Simulation summary

Within HSEsol, Pd substituting for Au (6-fold site) in Ca2Au9Sn (C2/m) (1 in 27) is found to have an average DOS within approximately ±0.4 eV of the Fermi level of 0.275 states/eV per atom. the trigonal YScSe2(10-10) surface (P-3m1, No. 164) (9.9 Å thick) was studied in LDA (remark: doubtful), where its average DOS within approximately ±0.2 eV of the Fermi level equals 0.738 states/eV per atom. Al substituting for Ga in Ag2Ga2SSe3 (C2) (1 in 8) was studied in r2SCAN, where its lattice parameter a equals 12.27 Å, its cell length b equals 6.017 Å, its c lattice constant equals 5.878 Å, its average bond length at the dopant site (4 nearest neighbors) equals 2.366 Å and its ΔV_atom/V_atom equals -0.260 %. A Li atom occupying a Ga lattice site (LiGa) in tetragonal Zr5Co2Ga (I4/mcm, No. 140) (1/4 substitution) was studied in LDA, where its average DOS within approximately ±0.4 eV of the Fermi level equals 1.185 states/eV per atom. tetragonal IrIn2 (I4/mcm, No. 140) was studied in LDA, where its calculated band gap Eg equals 0.00 eV. WMo2AlN4 (P3m1) was studied in rev-vdW-DF2, where its average DOS within approximately ±0.2 eV of the Fermi level equals 0.595 states/eV per atom. Within optB88-vdW, Hf6Zn4InPb (I4/mmm) is found to have an average DOS within approximately ±0.4 eV of the Fermi level of 0.739 states/eV per atom. trigonal Cs2PbF6 (P-3m1, No. 164) was studied in HSE06, where its calculated minimum vertical band gap equals 5.948 eV. Within SevenNet-0 (machine-learned potential), hexagonal CeGa2 (P6/mmm, No. 191) is found to have a mean atomic volume of 22.5 Å³ per atom. A sheet of monoclinic CaBiBS4 (C2/m, No. 12) (1 ML) was studied in rVV10, where its me* equals 0.39 m₀. Within PBEsol, an Ag atom occupying a Ti lattice site (AgTi) in tetragonal Ti2MoSb (P4/mmm, No. 123) (1/16 substitution) is found to have a substitution energy E_sub of 1.85 eV. Within vdW-DF, a Sb atom occupying a Cd lattice site (SbCd) in rock salt CdSe (1/16 substitution) (remark: doubtful: it includes the strain energy of another functional's geometry) is found to have a substitution energy E_sub of 0.44 eV. Within optB88-vdW, the tetragonal SrRh2Ga2(1 0 0) surface (P4/nmm, No. 129) (8.7 Å thick) is found to have a calculated band gap Eg of 0.00 eV. Within r2SCAN, the tetragonal Ba2MoO4(0 0 1) surface (I4/mmm, No. 139) (20.2 Å thick) is found to have an average DOS within approximately ±0.2 eV of the Fermi level of 0.434 states/eV per atom. tetragonal TiNbRh6In4 (I4/mmm, No. 139) was studied in PBEsol, where its longitudinal wave speed cL in a polycrystal equals 4.479 km/s, its polycrystalline transverse sound velocity equals 1.801 km/s and its elastic-constant Debye temperature TD equals 240.9 K. Within HSE06+D3(BJ), Ti6SiC2F6 (P-31m) is found to have a calculated band gap Eg of 0.30 eV.